Computed values

Mg2C3 (C2/m), Ca_Mg defect, on 1 of 24 sublattice sites by HSE06 → theoretical largest gap near EF 2.208 eV, theoretical energy gap between occupied and unoccupied states 2.208 eV
PtRu2NiGe4 (Pm) by TPSSh (remark: doubtful) → theoretical largest gap near EF 0.259 eV, theoretical energy gap between occupied and unoccupied states 0.259 eV